Computed values

Hf1 O9 Sr3 Ti2 (No. 123), under 12 GPa | SevenNet-0 (machine-learned potential) | volume: 12 Å³ per atom
Bi3 Sb5 (No. 160), ε<sub>biax</sub> = +0.75% in the (0001) plane | DFT-PBEsol (remark: doubtful: the gap is so narrow that the bands may be crossed or inverted) | calculated bandgap: 0.1 eV
HfVO4 (Pc) | DFT-PBE | E<sub>f</sub>: -2.9 eV/atom
S1 Se5 Sn3, isolated sheet | DFT-PBE (remark: doubtful) | EA: 5.3 eV
Hf3CoNi2P3 (Amm2) | DFT-r2SCAN (remark: doubtful: it includes the strain energy of another functional's geometry) | E<sub>f</sub>: -1.0 eV/atom
Cd1 La1 O4 Sc1 (No. 107) | SevenNet-l3i5+D3(BJ) (machine-learned potential) | E<sub>f</sub>: -2.3 eV/atom
Ni3 Ru1 Si2 (No. 164) | DFT-PBE | E<sub>f</sub>: -0.5 eV/atom
Te2 Th1 (No. 62) | SevenNet-0 (machine-learned potential) | volume: 31 Å³ per atom
ordered In<sub>0.5</sub>Sc<sub>0.5</sub>N (No. 156), under 6 GPa | MACE-MPA-0 (machine-learned potential) | volume: 14 Å³ per atom
Al2 Ni1 Ru1 (No. 123) | DFT-PBEsol | cell length a: 2.971 Å | c: 5.676 Å | crystallographic density D<sub>x</sub>: 7.082 g/cc | average nearest-neighbor distance: 2.534 Å | shortest Ru nearest-neighbour distance: 2.538 Å | longest Ru–neighbour distance in the first coordination sphere: 2.971 Å
Nb6PtPd (P4/mmm) | DFT-PBEsol | volume: 17 Å³ per atom
As2 Te3, isolated sheet, -0.8% equibiaxial in-plane strain | DFT-PBEsol | E<sub>vac</sub> − E<sub>VBM</sub>: 4.7 eV